Simulation summary

Q: What does DFT (r2SCAN) give for the (0001) surface of HfRh4Al3 (R-3m, #166) (a half-occupied layer of Hf termination above Rh)?
A: The work function is 3.1 eV.

Task: estimate the hybrid DFT (HSE06) result for the (111) surface of ScCrF6 (Fm-3m) (ending in half a plane of Cr over 3 F, from the bulk band edges).
Answer: ionization potential 10.1 eV

Q: What does r2SCAN with HSE06 band edges give for a Mg-on-Al substitution (MgAl) in Ag2Al2Se3S (C2, #5)?
A: The unpaired electrons (charge 0) is 1 and the unpaired electrons (charge -1) is 0.00.

Q: What does r2SCAN with HSE06 band edges give for a Se-on-As substitution (SeAs) in B2AsP (P-4m2, #115) (remark: further charges may be stable)?
A: The transition level above valence band (+1/0) is 1.73 eV and the transition level below conduction band (+1/0) is 0.08 eV.

Task: estimate the DFT (r2SCAN) result for a randomly substituted solid solution of Ti3Al0.25Ga0.75 (P6_3/mmc, #194).
Answer: volume 16 Å³/atom

Q: What does DFT (r2SCAN) give for the (001) surface of Fe3Al8 (C2/c, #15) (Al termination above Fe, Al and Al)?
A: The work function is 4.1 eV.

Q: What does hybrid DFT (HSE06) give for the (11-20) surface of hexagonal perovskite BaNiO3 (O termination above BaNiO, from the bulk band edges)?
A: The ionization potential is 7.0 eV.

Task: estimate the r2SCAN+U result for the (10-1) surface of Y2CoMnO6 (P21/c) (ending in O over O and O).
Answer: outer atoms move out from slab middle (O) -0.17 Å